crystal, theory, remark, activation barrier with respect to the separately adsorbed reactants [eV]
CH3C(O)N* + O* → CH2C(O)N* + OH* on Cu(111), optB88-vdW//rev-vdW-DF2, the same calculation in rev-vdW-DF2 missed its lab check, 1.17
Al(CH3)3* + MoOF4* → Al(CH3)3F* + MoOF3* on Mo(110), rev-vdW-DF2, "this method missed its lab check; the barrier may be too low, as DFT didn't follow the whole path", 0.28
surface reaction C5H4(C2H5)* + O* → cyclo[C(CH2CH3)CCHCHCH]* + OH* on the (10-15) facet of Ru, r2SCAN+rVV10//rev-vdW-DF2, the same calculation in rev-vdW-DF2 missed its lab check, 1.61
reaction Ti(N(CH3)2)2Cl2* + Al(N(CH3)2)2* → Al(N(CH3)2)2Cl* + Ti(N(CH3)2)2Cl* on Al-terminated γ-TiAl(110), optB88-vdW//rev-vdW-DF2, "the same calculation in rev-vdW-DF2 missed its lab check; close to its periodic image, so may depend on the cell's size; a lower minimum lies just before the saddle", 0.47
reaction Ti(N(CH3)2)2* + H* → Ti(N(CH3)2)* + HN(CH3)2* on Si-terminated TiSi(210) (axes b < c < a), optB88-vdW//rev-vdW-DF2, "the same calculation in rev-vdW-DF2 missed its lab check; a lower minimum lies just before the saddle; only an estimate, as no saddle converged", 1.31
Al(CH3)3Cl* + Rh(PF3)2* → Rh(CH3)(PF3)2* + Al(CH3)2Cl* on Rh(211), rev-vdW-DF2, "this method missed its lab check; a pose with a barely broken bond is lower; only an estimate, as no saddle converged", 0.83
AlI2 + CoCl2 → AlClI2 + CoCl reaction with all species adsorbed on Al/Co-terminated CoAl(110), RPBE//rev-vdW-DF2, "a bond is so stretched that an adsorbate may be little more than its pieces; close to its periodic image, so may depend on the cell's size; only an estimate, as no saddle converged; further bonds break past the saddle; the top lies below the separated reactants or products", -0.05
CH2CHCHCH2* + O* → CH2CHCCH2* + OH* on Ir(211), RPBE//rev-vdW-DF2, -, 2.19
WHOCl3* + H* → WOCl3* + H2* on W(110), RPBE//rev-vdW-DF2, "the barrier may be far too high, as the path may not begin at the reactant's lowest pose; only an estimate, as no saddle converged", 0.91
CH3CH2C(O)CHCHCHCH* + O* → CH3CH2C(O)CCHCHCH* + OH* on Co(0001), RPBE//rev-vdW-DF2, -, 1.30
the reaction TaNBr* + H* → TaN* + HBr* on N-terminated ε-TaN(10-11), RPBE//rev-vdW-DF2, "probably too high; only an estimate, as no saddle converged", 3.51
reaction Mo((CH3)3CNH)((CH3)3CN)(NH)* + H* → Mo((CH3)3CN)(NH)* + (CH3)3CNH2* on Mo/N-terminated β-Mo2N(001), r2SCAN+rVV10//rev-vdW-DF2, the same calculation in rev-vdW-DF2 missed its lab check, 1.90